compound  symmetry  system  functional  result
trigonal CdHg2S3  P3m1  In(Cd), on 1 of 4 sublattice sites  r²SCAN  calculated gap between filled and empty levels 0.000 eV
tetragonal Hf2Si2SeS  P4mm  Te(S), on 1 of 4 sublattice sites  GGA-PBE  calculated gap between filled and empty levels 0.000 eV
monoclinic Sn2Ge3Si3  Pm  V(Ge)× (next to 2 Ge and 2 Si), cell size N_atoms = 32  LAK  calculated gap between filled and empty levels 0.000 eV
InGaAlAs3  P3m1  -  PBE+D4  calculated gap between filled and empty levels 0.165 eV
monoclinic GeSi3  P2/m  B(Si) (next to 4 Si), on 1 of 24 sublattice sites  GGA-PBEsol  calculated gap between filled and empty levels 0.000 eV
wurtzite SiGe  P63mc  Ga(Si), Ga doping level: 12.5%  DFT-LDA  calculated gap between filled and empty levels 0.000 eV
rhombohedral GeS  R3m  -3% biaxial strain in the (0001) plane  HSE  calculated gap between filled and empty levels 0.073 eV
SnGe3  P3m1  neutral H interstitial, 32-atom cell  AM05  calculated gap between filled and empty levels 0.000 eV
trigonal Pb2SnSe3  P-3m1  Cl(Se) (next to 6 Pb), on 1 of 12 sublattice sites  GGA-PBE  calculated gap between filled and empty levels 0.000 eV
trigonal Mo2SSe3  P3m1  Fe(Mo) (next to 6 Se), on 1 of 8 sublattice sites  PBE+D3(BJ)  calculated gap between filled and empty levels 0.052 eV
hexagonal H4AsF  P63mc  O(F), on 1 of 6 sublattice sites  PBE0@PBE  calculated gap between filled and empty levels 3.566 eV; net spin moment of the cell 1 μB; largest spin moment on one atom 0.342 μB
rhombohedral CdHgS2  R3m  As(S) (next to 3 Cd and 1 Hg), on 1 of 14 sublattice sites  DFT-LDA  calculated gap between filled and empty levels 0.000 eV